First-principles data

interstitial F at the (131) twin boundary in C54 TiSi2, 2.74 solute atoms per nm², with a the shortest axis and c the longest by r2SCAN => shortest F-Si distance 1.83 Å, shortest F-Ti distance 2.11 Å, Bader charge of the F solute -0.94 e, expansion normal to the boundary, relative to the clean one 0.28 Å
nickel monosilicide (Pnma), fluorine interstitial (Fᵢ), another low site, F takes a site of Si and pushes that atom out, F next to 1 Si and 2 Ni, host Si displaced off the lattice sites, 0.64 Å from the nearest ideal Si site by r2SCAN => shortest F-Si distance 1.68 Å, shortest F-Ni distance 2.04 Å